Computed values

CdAg$_{2}$GeS$_{4}$ (space group I-42m) by PET-MAD-S 1.6+D3(BJ) (machine-learned potential) → E$_{f}$ -0.49 eV per atom
SnCuNi$_{2}$ (space group I-4m2) by r2SCAN+rVV10 → E$_{f}$ -0.07 eV per atom
InLaS$_{2}$ (space group Pmma) by r2SCAN+SOC → E$_{f}$ -1.27 eV per atom
Pb3SnS4 (space group P4/mmm) by r²SCAN → E$_{f}$ -0.62 eV per atom
AlGaB$_{2}$As$_{4}$ (space group Amm2) by LDA → E$_{f}$ 0.00 eV per atom
YCu2Sn (space group Fm-3m) by r2SCAN+SOC → E$_{f}$ -0.37 eV per atom
InAuSb$_{2}$ (space group Pmm2) by r²SCAN → E$_{f}$ 0.16 eV per atom
GaPdPt$_{2}$ (space group P4/mmm) by WC → E$_{f}$ -0.40 eV per atom
GaNi$_{2}$Hf$_{3}$ (space group P4/mmm) by PET-OMat-S (machine-learned potential) → E$_{f}$ -0.40 eV per atom
Li4Rh4PbSi3 (space group I4mm) by r2SCAN+SOC → E$_{f}$ -0.59 eV per atom
Zr2NbC2N (space group I4/mmm) by BEEF-vdW → E$_{f}$ -0.97 eV per atom
Li3As (space group Fm-3m) by WC → E$_{f}$ -0.70 eV per atom; vs experiment: Li3As (P63/mmc): formation enthalpy -340 kJ/mol
AgTeF$_{6}$ (space group Fm-3m) by PBEsol+D3 (remark: doubtful: it includes the strain energy of another functional's geometry) → E$_{f}$ -1.76 eV per atom
IrCdNaH$_{6}$ (space group F-43m) by HSE06 → E$_{f}$ -0.27 eV per atom
AuRh$_{5}$ (space group P4/mmm) by optB88-vdW → E$_{f}$ 0.07 eV per atom
HfZr3C4 (space group Pm-3m) by GGA-PBEsol → E$_{f}$ -0.95 eV per atom
Zn$_{3}$CuCa$_{2}$ (space group R-3m) by rVV10 → E$_{f}$ -0.26 eV per atom
LaCaNO (space group R3m) by GGA-PBEsol → E$_{f}$ -2.19 eV per atom
BeAg2SnTeSe3 (space group P1) by optB86b-vdW (remark: doubtful: it includes the strain energy of another functional's geometry) → E$_{f}$ -0.28 eV per atom
Be$_{2}$Rb$_{2}$Br$_{5}$Cl (space group Cm) by AM05 (remark: doubtful: it includes the strain energy of another functional's geometry) → E$_{f}$ -1.43 eV per atom
CdSm2Y (space group P4mm) by GGA-PBEsol → E$_{f}$ -0.17 eV per atom
NbTaN (space group P4/nmm) by MACE-MPA-0 (machine-learned potential) → E$_{f}$ -0.74 eV per atom
Ti4N (space group Pm-3m) by LAK → E$_{f}$ -0.76 eV per atom
Hf2Ta2CN2 (space group Imm2) by r²SCAN → E$_{f}$ -1.16 eV per atom
Si$_{3}$Al$_{5}$ (space group Cmmm) by GGA-PBEsol → E$_{f}$ 0.11 eV per atom
Pb$_{4}$SbSe$_{2}$Br (space group I4/mmm) by GGA-PBEsol → E$_{f}$ -0.40 eV per atom
Li2MgSnSe3S (space group P1) by HSE06 → E$_{f}$ -1.09 eV per atom
Ba2SrIn2 (space group P-3m1) by GGA-PBEsol → E$_{f}$ -0.34 eV per atom
Mg3Al2Se6 (space group R3) by PET-OMat-S (machine-learned potential) → E$_{f}$ -1.05 eV per atom
InCuPd$_{2}$ (space group I4/mmm) by HSE06 → E$_{f}$ -0.59 eV per atom
MgGaZn$_{2}$Li (space group I-4m2) by GGA-PBEsol → E$_{f}$ 0.00 eV per atom
ordered Mo$_{0.375}$W$_{0.625}$ (space group Cmmm) by HSE06 → E$_{f}$ 0.00 eV per atom